First-principles data

the reaction Al(N(CH3)2)2(Cp)* → Al(N(CH3)2)(Cp)* + N(CH3)2* on Al/Cu-terminated θ-CuAl2(101) / harmonic transition-state theory on r2SCAN+rVV10//rev-vdW-DF2 (remark: the same calculation in rev-vdW-DF2 missed its lab check on barriers) / log10 of the reverse reaction rate per site in s⁻¹ at unit coverages and 300 °C: 4.5 / log10 of the reactive sticking probability at 300 °C: 0.0
CH2CH2I(a) → C2H4(a) + I(a) on the Co(0001) facet / harmonic transition-state theory on r2SCAN+rVV10//rev-vdW-DF2 (remark: the same calculation in rev-vdW-DF2 missed its lab check on barriers; no saddle, as the path falls straight to the products; a reactant or product has no intact minimum) / log10 of the reverse reaction rate per site in s⁻¹ at unit coverages and 300 °C: -7.4
reaction IrCl(CO)* → IrCl* + CO* on Si-terminated IrSi(011) (axes b < a < c) precovered with 2.5 Cl per nm², A = 1.57 nm² / harmonic transition-state theory on rev-vdW-DF2 (remark: this method missed its lab check on clean surfaces' barriers) / log10 of the reverse reaction rate per site in s⁻¹ at unit coverages and 300 °C: 7.6
reaction SiIN(CH3)2* → N(CH3)2* + SiI* on Mo/Si-terminated tetragonal MoSi2(110) / harmonic transition-state theory on rev-vdW-DF2 (remark: this method missed its lab check on barriers) / log10 of the reverse reaction rate per site in s⁻¹ at unit coverages and 300 °C: 5.9
the reaction AlH(CH3)2* → Al(CH3)2* + H* on Al-terminated Al3Ti(110) precovered with 3.6 N(CH3)2 per nm², 1.4 nm² cell / harmonic transition-state theory on optB88-vdW//rev-vdW-DF2 (remark: the same calculation in rev-vdW-DF2 missed its lab check on clean surfaces' barriers; the layer rearranges into a higher form than its reference, and a lower one may exist; an adsorbed state may be short-lived; only an estimate, as no saddle converged) / log10 of the reverse reaction rate per site in s⁻¹ at unit coverages and 300 °C: 11.8
the reaction HCOOH* → CHOH* + O* on Ru(10-15) precovered with 5.9 C2H5 per nm², 1.35 nm² cell / harmonic transition-state theory on optB88-vdW//rev-vdW-DF2 (remark: the same calculation in rev-vdW-DF2 missed its lab check on clean surfaces' barriers; the layer rearranges into a higher form than its reference, and a lower one may exist; the layer rearranges into a lower form than its reference; the layer has a lower arrangement that the search missed; the search may have missed a lower arrangement of the layer) / log10 of the reverse reaction rate per site in s⁻¹ at unit coverages and 300 °C: -1.4
SiI2CH2CHCH2* → SiICH2CHCH2* + I* on Co/Si-terminated CoSi2(110) / harmonic transition-state theory on RPBE//rev-vdW-DF2 (remark: the surface itself rearranges) / log10 of the reverse reaction rate per site in s⁻¹ at unit coverages and 300 °C: 10.3
ligand dissociation step CpAl(CH3CH(CH2)CH3) → Al(CH3CH(CH2)CH3) + Cp on RuAl(110) (Al/Ru-terminated, all species adsorbed) / harmonic transition-state theory on optB88-vdW//rev-vdW-DF2 (remark: the same calculation in rev-vdW-DF2 missed its lab check on barriers) / log10 of the reverse reaction rate per site in s⁻¹ at unit coverages and 300 °C: 8.5